DFT results

ωB97X-D3(BJ) gives gaseous ZnMe2(py)⁻ (doublet, anion of: dimethyl(pyridine)zinc) a zero-point energy of 4.259 eV.
ωB97X-D3(BJ) gives gaseous BCl(NMe2)2⁺ (doublet, cation of: chlorobis(dimethylamino)borane) a zero-point energy of 4.672 eV.
ωB97X-D3(BJ) gives gaseous MoCl3(OEt) (name: trichloro(ethoxo)molybdenum) a zero-point energy of 2.034 eV.
ωB97X-D3(BJ) predicts that gaseous Pt(CO)2(PF3)⁺ (doublet, cation of: dicarbonyl(trifluorophosphine)platinum) has a zero-point energy of 0.738 eV.
ωB97X-D3(BJ) gives gaseous Ti(NHMe)4 (name: tetrakis(methylamido)titanium) a zero-point energy of 5.861 eV.
ωB97X-D3(BJ) predicts that gaseous CF3OH (name: trifluoromethanol) has a zero-point energy of 0.792 eV, a lowest harmonic wavenumber of 227 cm-1 and a highest harmonic wavenumber of 3848 cm-1.
ωB97X-D3(BJ) gives gaseous WO⁺ (quartet, cation of: tungsten monoxide) a zero-point energy of 0.072 eV and a harmonic wavenumber of 1164 cm-1.
ωB97X-D3(BJ) gives gaseous SnCl3(OSiH3)⁺ (doublet, cation of: trichloro(siloxo)tin) (remark: the ion is at best metastable) a zero-point energy of 0.819 eV.
ωB97X-D3(BJ) predicts that gaseous Ga(NHMe)3⁺ (doublet, cation of: tris(methylamido)gallium) has a zero-point energy of 4.401 eV.
ωB97X-D3(BJ) gives gaseous Sn(OAc)2⁻ (doublet, rearranged, anion of: bis(acetato)tin) a zero-point energy of 2.752 eV.
ωB97X-D3(BJ) gives gaseous GeCl2(SMe2) (name: dichloro(dimethyl sulfide)germanium) a zero-point energy of 2.203 eV.
ωB97X-D3(BJ) predicts that gaseous RuCp(allyl)⁻ (doublet, anion of: (allyl)(cyclopentadienyl)ruthenium) has a zero-point energy of 4.141 eV.